DFT results

A sulfur substitutional on silicon (SSi) in 4H-SiC (P63mc, no. 186) (Si_k site, net magnetic moment 0 μB when the charge is +2 and 1 μB when it is +1) was studied in DD-r²SCAN (remark: the same atoms are lower as another defect), where its (+2/+1) charge transition level above the VBM equals 2.11 eV and its (+2/+1) charge transition level below the CBM equals 1.39 eV.
Within B2GP-PLYP-D3(BJ)//ωB97X-D3(BJ), gas-phase negative ion formation via e⁻ + IrF3(OH) → IrF2(OH)⁻ + F (remark: not checked against measurements) is found to have a minimum energy thermochemically required for the reaction at 0 K of 1.11 eV.
the ethylenediamine-mediated aqueous-phase reaction of H2O with the silicon cluster model Si(SiH3)F2-SiH3 that breaks the Si–Si bond (extra explicit waters: 3, etchant: 1 M, mechanism: associative) was studied in r²SCAN-D4/SMD//B3LYP-D4 (remark: this method missed its lab check), where its Gibbs free energy barrier at 25 °C (largest rise from the reactants or any preceding minimum) equals 35.4 kJ/mol and its log10(k_Eyring/s⁻¹) per bond at 25 °C with 1 mol/L etchant equals 6.6.
Within G0W0@r²SCAN + r²SCAN+rVV10 relaxation energies, a gallium substitutional on molybdenum (GaMo) in 2H-MoSe2 (remark: a charge may not be stable; a doubtful quasiparticle; not converged with the cell's size; not checked against measurements) is found to have a (-2/-3) charge transition level above the VBM of 1.45 eV.
Within r2SCAN, an O vacancy near the interface of amorphous Al2O3 on amorphous InGaZnO4 (1.6 Å into the amorphous InGaZnO4 from interface 2, total charge +2, reaction: H in the O vacancy + H on a nearby anion → the vacancy + H2) (remark: one path at one site in one model; an end point may not be fully relaxed; the reactants have a lower arrangement; the products have a lower arrangement; only H's modes are counted, with one too many at the saddle; not checked against measurements) is found to have a forward-barrier shift from zero-point motion with hydrogen of -0.128 eV, a zero-point energy of the transition state minus that of the reactant state, with deuterium of -0.091 eV, a zero-point energy correction to the reverse barrier for hydrogen of -0.040 eV, a zero-point correction to the reverse barrier with deuterium of -0.028 eV, a reaction-energy shift from zero-point motion for ¹H of -0.088 eV and a difference in zero-point energy between products and reactants, with deuterium of -0.062 eV.
Interstitial H at the 1/2⟨110⟩ edge dislocation in Pd (Fm-3m) (Burgers vector 1/2⟨110⟩, line along ⟨112⟩, glide plane (111), one defect per 9.5 Å of line) was studied in PBEsol (remark: the same calculation in r2SCAN missed its lab check), where its binding energy to the dislocation (positive = attractive) equals 0.16 eV.
an isolated neutral Al–S atom pair (zero of energy at infinitely separated atoms, lowest electronic state obtained) was studied in scalar-relativistic MP2 (remark: not checked against measurements), where its pair interaction energy at an interatomic distance of 1.5 Å equals 2.710 eV, its pair interaction energy at an interatomic distance of 1.6 Å equals -0.438 eV and its pair interaction energy at an interatomic distance of 1.8 Å equals -3.529 eV.
Within r2SCAN, Cs5Cd2Tl11 (Amm2, no. 38) (after r2SCAN structural relaxation, unit cell with a < c < b) is found to have a ballistic conductance per unit area across the (001) plane of 0.0281 ×10¹⁵ S/m², a ballistic conductance per unit area across the (100) plane of 0.221 ×10¹⁵ S/m², a ballistic conductance per unit area across the (010) plane of 0.0397 ×10¹⁵ S/m², a ballistic conductance per unit area across the (110) plane of 0.211 ×10¹⁵ S/m², a ballistic conductance per unit area across the (101) plane of 0.204 ×10¹⁵ S/m² and a ballistic conductance per unit area across the (011) plane of 0.0334 ×10¹⁵ S/m².
Within RPBE, W(110) with Pb in a quarter of its top layer (remark: the added element's arrangement is assumed) is found to have an electron work function of 3.98 eV.
Within TASK on r²SCAN geometries, Bi-substituted SiGe (F-43m, 1.56% Bi occupancy on the Si site, 3.7×10²⁰ cm⁻³) (non-SOC calculation, ordered alloy host at its undoped r2SCAN lattice constants, periodic neutral impurity array) (remark: not checked against measurements) is found to have a penetration of the Fermi level into the conduction band of 0.117 eV.
Within r²SCAN+rVV10, the band of the rock of CH3 bonded to O (4 modes per cell) at the reacting site after the step O-H* + SiPh(OMe)3 → O-SiPh(OMe)2* + MeOH on amorphous SiO2 surface with 4.1 OH groups per nm² (lateral cell size 1.5 nm²) (remark: such values missed their lab check in r2SCAN+rVV10; one small patch, and a learned potential made the glass; the product may have lower forms) is found to have an intensity-weighted average harmonic wavenumber of 1205 cm⁻¹ and a harmonic frequency ω of the deuterated analog (D for H) of 929 cm⁻¹.
Within r2SCAN, Mn on Cu's site in theta-CuAl2 (I4/mcm) (remark: not checked against measurements) is found to have a lowest principal elastic dipole moment (positive sign: defect expands the lattice) of 1.2 eV, an intermediate eigenvalue of the elastic dipole tensor (positive for lattice expansion) of 2.4 eV and a maximum eigenvalue of the elastic dipole tensor Pij (positive = expansive) of 2.4 eV.
An ordered monolayer of the alkene C14H28 (Si-H* + R-CH=CH2 → Si-CH2CH2R*, R = dodecyl) on H-terminated Si(111) (one H per surface Si atom) (grafting density 3.13 molecules/nm², 2 per simulation cell) was studied in BEEF-vdW on rev-vdW-DF2 geometries (remark: not checked against measurements), where its average reaction energy per adsorbate (uncoated surface and gas as reference, negative = favourable) equals -1.91 eV.
Within rev-vdW-DF2//r²SCAN+rVV10, (cyclopentadienyl)tris(dimethylamido)hafnium adsorbed on a full inhibitor layer of butylphosphonic acid (bound by BuPO3H2 + OH* → PC4H10O3* + H2O; 3.3 per nm²) on amorphous HfO2 with 6.7 OH per nm² (1.19 nm² cell) (remark: not checked against measurements; one patch of a glass that a learned potential made) is found to have a molecular ΔE_ads (negative for binding) of -0.78 eV.
Within DD-r²SCAN, a gallium–oxygen divacancy (VGa–VO) in InGaZnO4 (P2/m, no. 10) (cation-ordered phase, lowest-total-energy configuration at each defect charge) (remark: the supercell may bias an open shell's anisotropy; not checked against measurements) is found to have a lowest eigenvalue of the elastic dipole tensor in charge state 0 (positive for lattice expansion) of 1.9 eV, an intermediate principal elastic dipole component, charge 0 (sign convention: positive = expansive) of 6.4 eV and a largest principal value of the elastic dipole tensor in charge state 0 (positive for lattice expansion) of 7.6 eV.
Within binary-encounter-Bethe (BEB) theory on Hartree-Fock orbitals with an ωB97M-V threshold, gaseous GaO (name: gallium monoxide) (remark: not checked against measurements) is found to have an electron collisional ionisation rate coefficient in a Maxwellian plasma with kT_e = 2 eV of 1.3e-16 m³/s, an electron collisional ionisation rate coefficient in a Maxwellian plasma with kT_e = 3 eV of 9.9e-16 m³/s, an electron collisional ionisation rate coefficient in a Maxwellian plasma with kT_e = 5 eV of 5.9e-15 m³/s and an electron collisional ionisation rate coefficient in a Maxwellian plasma with kT_e = 10 eV of 2.9e-14 m³/s.